Computed values

* α-cristobalite SiO2 (101) slab, NH2 coverage 4.9 nm⁻², etch step (*O)2SiF2 + HCl(g) → (*O)SiClF2 + *OH (HCl breaking the Si-O back bond; once the site has reacted with 1 HF), A_cell = 1.63 nm²: transition-state theory on HSE06-D3(BJ)//r²SCAN+rVV10 with a CCSD(T) cluster correction (remark: r2SCAN+rVV10 missed its lab check on barriers; the surface is metastable, as it has a lower form) base-10 logarithm of the reaction rate in s⁻¹ per unoccupied site, starting from the gaseous reactant at 1 Torr and 25 °C -19.0, base-10 logarithm of the reaction rate in s⁻¹ per unoccupied site, starting from the gaseous reactant at 1 Torr and 250 °C -10.0, base-10 logarithm of the reaction rate in s⁻¹ per unoccupied site, starting from the gaseous reactant at 1 Torr and 600 °C -5.1
* mono-H-terminated Ge(111), one H per top-layer Ge, etch step Br2(g) → Br (on a further Ge and a further Ge) + Br (on a further H), with the surface's Ge-Ge and Ge-H parted, which frees HBr (the first reaction of Br2 near the Ge-Ge back bond of (*Ge)GeBr3; once the site has reacted with 2 HBr), 1.25 nm² slab cell: transition-state theory on r²SCAN+rVV10 (remark: this method missed its lab check on barriers; a lower path may exist; another bond may react more easily; the saddle may be that of another motion) log10 of the rate per vacant site in s⁻¹ for barrier crossing from the gas phase, 1 Torr and 25 °C -8.3, log10 of the rate per vacant site in s⁻¹ for barrier crossing from the gas phase, 1 Torr and 250 °C -4.2, log10 of the rate per vacant site in s⁻¹ for barrier crossing from the gas phase, 1 Torr and 600 °C -1.8, log10 of the rate constant (s⁻¹) from the adsorbed state at 25 °C -4.7, log10 of the rate constant (s⁻¹) from the adsorbed state at 250 °C 2.3, log10 of the rate constant (s⁻¹) from the adsorbed state at 600 °C 6.1